- LaFe2C2 (Fmmm): HSE06 hybrid DFT calculated E_g 0.0 eV
- ordered Si0.5Ge0.5 (P3m1), +3% biaxial strain parallel to (0001): LAK calculated E_g 0.7 eV [expt.: Si0.5Ge0.5 (alloy, amorphous): optical gap = 1.45 eV (film, hydrogenated a-Si,Ge:H, about 50 at.% Ge, glow discharge, Tauc plot)]
- zinc gallium oxide (ZnGa2O4) (Cmcm): HSE06 hybrid DFT calculated E_g 3.7 eV
- B2 VRu (Pm-3m), -2% biaxial strain in the (111) plane: HISS calculated E_g 0.0 eV [expt.: unstrained VRu (CsCl type, Pm-3m): band gap = 0 eV (a metal, no gap)]
- Ta-Ti-Nb-Au compound TaTiNbAu (P4mm): HSE06 hybrid DFT calculated E_g 0.0 eV
- ZnNi2Sb (Fm-3m): HSE06 hybrid DFT calculated E_g 0.0 eV
- Pb6SSe5 (C2/m), -1% biaxial strain in the (100) plane: DFT (PBEsol) calculated E_g 0.0 eV
- CuGe2Bi3 (Imm2): r²SCAN+SOC calculated E_g 0.0 eV
- sodium lanthanum tin oxide (NaLaSnO4) (P4/nmm): DD-r²SCANH calculated E_g 5.1 eV
- Hf3TiSn8 (P422): r2SCAN meta-GGA calculated E_g 0.0 eV
- BaLaZn2Si2 (P-3m1), -2% biaxial strain in the (0001) plane: sX-LDA calculated E_g 0.0 eV
- MgB2SiO6 (R-3): DD-PBE0 calculated E_g 9.6 eV